crystal & space group & system & theory & remark & result \\
\hline
CoSi2 & Fm-3m & cleavage through a sheet of Ti on Co sites in the (111) plane, fluorite-type structure, 2.05 Ti per nm² or 1 per 4 primitive cells of the plane, neutral cell, cut between atomic planes 1.53 Å apart, with Si outermost on both sides & RPBE on rescaled r²SCAN geometries & not checked against measurements & relaxed ΔW$_{sep}$ per Ti atom (bulk-to-surface E$_{seg}$, negative if embrittling) -0.95 eV; relaxed (W$_{sep}$ − W$_{sep}$,pure)/W$_{sep}$,pure -11.5 %; energy per unit cross-sectional area to cleave into two relaxed surfaces 2.32 J/m^2 \\
Rh & Fm$\bar{3}$m, no. 225 & decohesion at a (111) layer of titanium atoms substituting for rhodium, Ti areal density 4.0 nm⁻², i.e. 1 per 4 in-plane primitive cells, uncharged cell, interlayer spacing 2.19 Å at the cut & RPBE on rescaled r²SCAN geometries & the same calculation in r2SCAN missed its lab check; may be of another magnetic state & relaxed ΔW$_{sep}$ per Ti atom (bulk-to-surface E$_{seg}$, negative if embrittling) 0.36 eV; relaxed (W$_{sep}$ − W$_{sep}$,pure)/W$_{sep}$,pure 6.2 % \\